Calculated properties

Within HSE06, Cl replacing C adjacent to Ti replacing Si in 4H-carborundum (4H polytype, charge +1, spin 1, on the quasi-cubic site of C and the quasi-cubic site of Si, about Cs symmetry, nucleus: C with 4 Si at 1.86 to 1.89 Å, 6.72 Å from the atom with the most spin, mean of 2 alike) (remark: the ground state is unsure) is found to have a principal ¹³C hyperfine value (smallest in size) of 17.3 MHz, a principal ¹³C hyperfine value (middle in size) of 17.4 MHz, a principal ¹³C hyperfine value (largest in size) of 19.3 MHz and a core-polarization part of the isotropic ¹³C hyperfine coupling of -0.18 MHz.